When a nearest-neighbor V_O–Ti_Hf pair in m-HfO2 (charge -2, spin 1, on the O site with 4 Hf at a mean 2.20 Å, about C1 symmetry, nucleus: Hf with 6 O at 2.05 to 2.26 Å, 3.25 Å from the atom with the most spin) is calculated with r²SCAN on HSE06 geometries (remark: hardly checked against measurements for such a metal; the isotropic part lacks core polarization), the A_iso(¹⁷⁷Hf) is -10.4 MHz and the ¹⁷⁷Hf anisotropic hyperfine parameter b (A∥ = a + 2b) is 0.99 MHz.